DFT results

Calculations on CHCC(CH)O adsorbed on Ir(100) with r2SCAN+rVV10//rev-vdW-DF2 (remark: the same calculation in rev-vdW-DF2 missed its lab check) yield a formation energy (against CH4(g), H2O(g) and H2(g)) of 4.28 eV.
Calculations on a Zn–Cu defect pair (Zn_Si–Cu_i) in Si (total magnetic moment 1 μB for q = 0 and 0 μB for q = -1) with DD-r2SCAN (remark: such values missed their lab check) yield a relaxation energy (charge 0, from the geometry of charge -1) of 0.08 eV, a Huang Rhys factor (charge 0, from the geometry of charge -1) of 4.5, an effective phonon energy (charge 0, along the 0/-1 configuration coordinate) of 19 meV, a relaxation energy (charge -1, from the geometry of charge 0) of 0.11 eV, a Huang Rhys factor (charge -1, from the geometry of charge 0) of 5.0 and an effective phonon energy (charge -1, along the 0/-1 configuration coordinate) of 22 meV.
Calculations on a Ca–S defect pair (Ca_Hf–S_O) in baddeleyite-type HfO2 (charge +4, at a 3-fold site of O, C1 symmetry, local vibrational mode: the highest of 3, mainly a stretch of O-S) with HSE06 at r2SCAN's lattice (remark: its lab check passed, but had no case like this; the structure may be metastable in r2SCAN) yield a harmonic wavenumber of 973 cm-1.
Calculations on the reaction Hf(CH3)2Cp2(g) + 2 SiH2I2(g) → HfSi(s) + 2 CpH(g) + SiI4(g) + 1/2 C2H4(g) + H2(g) + CH4(g) with rev-vdW-DF2 (remark: this method missed its lab check, putting depositions too far uphill) yield an electronic reaction energy of 0.41 eV, a reaction free energy with each gas at 1 bar (200 °C) of -0.98 eV, a reaction free energy with each gas at 1 bar (300 °C) of -1.27 eV and a reaction free energy with each gas at 1 bar (400 °C) of -1.56 eV.